[r2SCAN+rVV10] one Zn atom on a free-standing GaSe monolayer missing one Se atom from its upper face (remark: this method missed its lab check; may not be converged; a lower state that displaces an atom of the sheet isn't counted): binding energy at the global-minimum site with respect to the free atom, positive if bound = 1.31 eV, energy of the Zn atom at its global minimum site, bulk Zn as reference = 0.38 eV, relative energy of the deepest site (zero: adatom on pristine sheet) = -1.18 eV
[PBEsol on r2SCAN geometries] Cu atom occupying an W site in amorphous W39Si23N38, average over sites (remark: not checked against measurements; a learned potential made the glass; some hops differ from the host atom's; sites were chosen for an easy hop of the host's atom): E_bind to an adjacent W vacancy (> 0 for attraction) = 0.09 eV, vacancy-hop activation energy relative to W self-diffusion (migration barrier difference minus binding energy) = -0.72 eV
[r2SCAN on HSE06 geometries] diamond cubic Si, C_Si–Au_Si complex, charge 0, spin 1/2, about Cs symmetry, nucleus: Si with 4 Si at 2.35 to 2.37 Å, 3.88 Å from the atom with the most spin, mean of 2 alike (remark: the isotropic part lacks core polarization): ²⁹Si Fermi contact term = -28.1 MHz, ²⁹Si dipolar hyperfine coupling T (A∥ = a_iso + 2T) = -4.77 MHz
[r2SCAN meta-GGA] CsCl-type NiAl(110) / about 10 Å of melt-quenched W2C / CsCl-type NiAl(110) junction, most stable of 3 small samples, stacking sequence given bottom to top, close-packed rows aligned (remark: this method missed its lab check; a learned potential made the glass; the film is partly ordered): unrelaxed work of separation at the weakest rigid cut = 3.50 J/m^2, work of separation after relaxation at the weakest rigid cleavage plane = 3.21 J/m^2, rigid work of separation (between the lower NiAl and the W2C) = 4.29 J/m², rigid work of separation (between the W2C and the upper NiAl) = 3.51 J/m²
[transition-state theory on ωB97M(2)//PBE0-D3(BJ)] gas-phase reaction Ta(NtBu)H(NMe2)2 → Ta(NtBu)(NMe2) + HNMe2 (remark: not checked against measurements; the saddle lies below the separated products): base-10 logarithm of the high-pressure limiting rate constant (in s⁻¹) at 200 °C = -18.6, base-10 logarithm of the high-pressure limiting rate constant (in s⁻¹) at 300 °C = -12.1, base-10 logarithm of the high-pressure limiting rate constant (in s⁻¹) at 400 °C = -7.6
[HSE06 hybrid DFT] beta-Si3N4 (P63/m), B on Si's site next to C on N's site, charge +1, spin 1/2, on the N site with 3 Si at a mean 1.73 Å, about C1 symmetry, nucleus: Si with 4 N at 1.70 to 1.90 Å, 2.71 Å from the atom with the most spin (remark: the isotropic part lacks core polarization): ²⁹Si Fermi contact term = -10.8 MHz, ²⁹Si dipolar hyperfine coupling T (A∥ = a_iso + 2T) = -0.67 MHz
[HSE06 on r2SCAN geometries] InGaZnO4 in the amorphous phase, O atom (bonded to 4 Zn; 3.02 Å from the defect) at an O vacancy (charge 0; the missing O was bonded to 3 In and 1 Zn; nearest metals In at 1.5 Å, In at 2.0 Å, In at 2.4 Å, Zn at 2.5 Å and Zn at 3.1 Å) (remark: such values missed their lab check; a learned potential made the glass): ¹⁷O C_Q = 3.46 MHz
[RPBE//rev-vdW-DF2] PF3 on the Co/Si-terminated CoSi(100) surface at an initial Si adatom coverage of 15.4 nm⁻², 1.56 nm² of surface per periodic cell (remark: the same calculation in rev-vdW-DF2 missed its lab check on clean surfaces; the layer is metastable): adsorption energy E_ads (negative = bound) = 0.10 eV
[rev-vdW-DF2] clean (111) facet of Cu2O, ordered monolayer of the thiol C12H26S (R-SH → RS* + H*, R = dodecyl, H* on a surface anion), 1-molecule cell, 3.23 molecules/nm² (remark: this kind of calculation missed its lab check; such tilts were far too large; a non-stoichiometric surface may be more stable; includes a rearrangement of the surface): cant angle of the chains from the surface normal = 51 °
[rev-vdW-DF2] O adatom on Ru(10-11): net QTAIM charge on the adsorbate = -0.84 e, ΔWF on adsorption, 0.93 nm² per adsorbate = 0.16 eV, highest unscaled harmonic adsorbate frequency ω_max = 542 cm^-1
[r2SCAN+rVV10//rev-vdW-DF2] Mo(OH)(a) → Mo(a) + OH(a) on the (321) face of molybdenum (remark: this method puts whole depositions too far uphill): reaction energy for separately adsorbed reactants and products = -0.19 eV
[ωB97M-V//ωB97X-D3(BJ)] gaseous RhOBr2⁻, triplet, anion of: dibromooxorhodium (remark: the singlet is spin-contaminated, so the true gap is probably about twice this): S–T gap E_singlet − E_triplet (without ZPVE) = 0.25 eV